Computed values

| Compound | Symmetry | Method | Formation energy per atom [eV per atom] |
|---|---|---|---|
| Mg2Sn2PAs3 | Pm | PBEsol | -0.24 |